Computed values

Within HSEsol, La on the vanadium site in 1T-vanadium diselenide (1 of 9 replaced) is found to have a net spin moment of the cell of 8.345 μB and a largest spin moment on one atom of 1.709 μB.

MnGe2 in I4/mcm, #140 was studied in r²SCAN, where its lattice constant a equals 5.991 Å, its lattice constant c equals 5.004 Å, its density equals 7.404 g/cm³, its mean distance to the nearest neighbour equals 2.554 Å and its shortest distance between two atoms equals 2.502 Å.

Within MACE-MPA-0+D3(BJ) (machine-learned potential), SnHf2GeO8 in I-4m2, #119 is found to have a shear modulus (Hill average) of 57.46 GPa, a Young's modulus (Hill average) of 157.3 GPa, a highest zone-centre vibration of the computed cell of 863.5 cm⁻¹, an energy of mixing from HfGeO4 and HfSnO4 in the I41/amd structure of 9.678 meV/atom, a Poisson's ratio (Hill average) of 0.369 and a longitudinal speed of sound in a polycrystal of 6.082 km/s.

Within LDA, the (100) surface of InGa4Sb5 in I-4 (19.6 Å film) is found to have an electron affinity of 4.2 eV.